{"compound": "HgCd2S3", "space_group": "Cc", "system": "(010) surface", "method": "r²SCAN+rVV10", "γ_surf [J/m2]": 0.5}
{"compound": "Nb₄V₂Si₅", "space_group": "Ibam, #72", "system": "(251) surface", "method": "DFT (r2SCAN)", "WF [eV]": 4.2}
{"compound": "Cu₂NiTeO₆", "space_group": "Ibca, #73", "system": "temperature: 300", "method": "r²SCAN+U", "r2SCAN+U BTE 4ph share of heat-carrying phonon scattering at room temperature [%]": 16.9, "MFP above which phonons contribute half of κ_L at room temperature from the Boltzmann transport equation with r²SCAN+U [nm]": 9.8}
{"compound": "HfTe2", "space_group": "P-3m1", "method": "r²SCAN, for the best-conducting or the mean polarisation", "energy of the lowest-lying plasmon mode for the most conducting or the mean polarization [eV]": 0.47}
{"compound": "InAl3N4", "space_group": "Cm", "method": "full matrix elements in PBEsol, on HSE06's bands", "μ_n computed using full matrix elements [cm2/V·s]": 770}
{"compound": "MgMnCl4", "space_group": "R-3m", "method": "r²SCAN+U+rVV10", "volume per atom [Å3/atom]": 22}
{"compound": "Cs₂SnP₂", "space_group": "Ibam, #72", "method": "r²SCAN+rVV10", "mass density [g/cm³]": 4.05, "E_hull (compound itself excluded from the hull) [meV/atom]": 11, "energy of cohesion [eV/atom]": 2.95}
{"compound": "RhCuGa₂", "space_group": "Fm3̄m, #225", "method": "DFT (r2SCAN)", "red-green coordinate a* minus yellow-blue coordinate b*": 2.4}
{"compound": "zinc-blende magnesium sulfide", "method": "DD-r²SCANH", "smallest vertical gap relative to the band gap E_g, both from DD-r2SCANH [eV]": 0.00}
{"compound": "LiCuIn₂Te₄", "space_group": "I4̄, #82", "method": "r²SCAN with independent particles and HSE06's gap", "difference in optical absorption threshold between polarizations [eV]": 0.01, "independent-particle electronic dielectric constant": 7.93, "maximum theoretical power conversion efficiency (PCE) of a solar absorber layer 500 nm thick [%]": 25.8, "α(589 nm) [per μm]": 3.98}
{"compound": "LaN₂", "space_group": "C2/c, #15", "method": "hybrid DFT (HSE06)", "ΔE_f [eV/atom]": -0.8}
{"compound": "Sc₅HfN₆", "space_group": "C2/m, #12", "method": "anisotropic Eliashberg theory in r²SCAN", "Tc within anisotropic Migdal-Eliashberg theory at the r2SCAN level [K]": 0.0}
{"compound": "Ti4SiN2", "space_group": "Cmcm", "method": "anisotropic Eliashberg theory in r²SCAN", "Tc within anisotropic Migdal-Eliashberg theory at the r2SCAN level [K]": 0.7}
{"compound": "V₃Si₂O₈", "space_group": "Pc, #7", "method": "r²SCAN+U", "MFP above which phonons contribute half of κ_L at room temperature from the Boltzmann transport equation with r²SCAN+U [nm]": 87.2, "r2SCAN+U BTE 4ph share of heat-carrying phonon scattering at room temperature [%]": 1.5, "relative increase in r²SCAN+U κ_ph at room temperature with isotope scattering switched off [%]": 0.1}
{"compound": "KNb₄O₄F₂", "space_group": "P4/mmm, #123", "method": "G₀W₀@r²SCAN", "band narrowing at E_F from r2SCAN to G0W0 [%]": -1, "occupied bandwidth from G₀W₀ on top of r²SCAN [eV]": 8.93, "Z(E_F) from r2SCAN-based G0W0": 0.64}
{"compound": "MgMn₂(PO₄)₂", "space_group": "P1̄, #2", "method": "harmonic phonons (r²SCAN+U, with PBEsol+U's Born charges)", "lowest ω_opt(Γ) (r2SCAN+U, < 0 if imaginary) [1/cm]": 100, "r²SCAN+U mean phonon frequency ⟨ω⟩ [1/cm]": 465, "r2SCAN+U ZPE [meV/atom]": 86.5, "maximum phonon frequency (r2SCAN+U) [1/cm]": 1135, "volumetric specific heat at 298 K from r2SCAN+U harmonic phonons [MJ/(m³·K)]": 2.304}
{"compound": "Cu₂AlBSe₄", "space_group": "I4̄, #82", "method": "r²SCAN+rVV10", "calculated band gap [eV]": 1.9}
{"compound": "inverse perovskite Ba₃GeO", "space_group": "Pnma, #62", "system": "(001) surface", "method": "DFT (r2SCAN)", "γ_surf [J/m2]": 0.5}
{"compound": "LiAlTiO₄", "space_group": "Imma, #74", "method": "DFT (r2SCAN)", "ΔE_f [eV/atom]": -3.1}
{"compound": "La₃Cu₃Bi₄", "space_group": "I4̄3d, #220", "method": "DFT (r2SCAN)", "ion-clamped dielectric constant": 25.43, "lowest optical phonon frequency ω_opt(Γ) [1/cm]": 61, "ω_max(Γ) with LO–TO splitting [1/cm]": 157, "average frequency of the IR-active modes [1/cm]": 101}
{"compound": "Sc₃SbSe₂", "space_group": "C2/c, #15", "system": "wavelength: 633, thickness: 10", "method": "PBEsol, for the best-conducting or the mean polarisation", "remark": "above a zero of ε1 at 1.31 eV that is too damped to count", "energy of the lowest-lying plasmon mode for the most conducting or the mean polarization [eV]": 17.01}
{"compound": "Sc3Cu4Si4", "space_group": "Immm", "system": "(011) surface", "method": "DFT (PBEsol)", "γ_surf [J/m2]": 1.9}
{"compound": "ordered Mg₀.₂Zn₀.₈Te", "space_group": "P3m1, #156", "method": "strained cells' levels (r²SCAN, without spin-orbit coupling)", "hole deformation potential [eV]": 2.0}
{"compound": "CuZnBeInSe4", "space_group": "I-4", "system": "temperature: 300, grain: 20", "method": "Boltzmann equation in r²SCAN+rVV10", "orientation-averaged phonon thermal conductivity at room temperature from r²SCAN Boltzmann transport calculations [W/m·K]": 8.08, "minimum principal component of κ_ph(300 K) from the BTE at the r²SCAN level [W/m·K]": 7.45, "κ_L anisotropy (max/min) at room temperature from the r²SCAN phonon BTE": 1.13, "average phonon broadening relative to mode frequency at room temperature from the BTE with the r2SCAN functional [%]": 1.06, "fractional contribution of intermode tunnelling to κ_ph at room temperature from the phonon Boltzmann equation in r2SCAN [%]": 1.12, "orientationally averaged lattice contribution to the thermal conductivity for a crystallite size of 20 nm at room temperature (vdW-corrected r2SCAN) [W/m·K]": 1.83}